1. clean (010)-oriented β-Ga2O3 surface, etch step *Ga + *OH + HCl(g) → *Ga-Cl + H2O(g) (HCl turning OH into H2O; once the site has reacted with 1 HCl), periodic slab with a lateral area of 1.37 nm²: r2SCAN+rVV10 (remark: the surface is metastable, as it has a lower form; charges from the smooth valence density) Bader charge on the reacting O in the TS -1.28 e, Bader charge on the reacting Cl in the TS -0.46 e, Bader charge on the reacting H in the TS 0.47 e
2. hydroxylated α-Al2O3(0001) surface (15.3 bridging OH nm⁻²), reaction O-H* + [Cu(iPr-amd)]2 → O-Cu2(iPr-amd)* + HiPr-amd (first ligand exchange; iPr-amd = N,N'-diisopropylacetamidinato), 1.37 nm² slab cell: r2SCAN+rVV10 Bader charge on the reacting O atom in the transition state -1.59 e, Bader charge on the reacting H atom in the transition state 0.52 e
3. a-SiO2 (4.1 OH/nm²), reaction O-H* + O-BF2* → (O)2BF* + HF (later ligand exchange; following O-H* + BF3 → O-BF2* + HF; the grafted B is bonded to one O and one OH of the surface), periodic cell with a 1.45 nm² cross section: r2SCAN+rVV10 (remark: one patch of a glass that a learned potential made; charges from the smooth valence density) net Bader charge of the reacting O at the TS -1.62 e, net Bader charge of the reacting H at the TS 0.69 e, net Bader charge of the reacting B at the TS 2.46 e, net Bader charge of the reacting F at the TS -0.80 e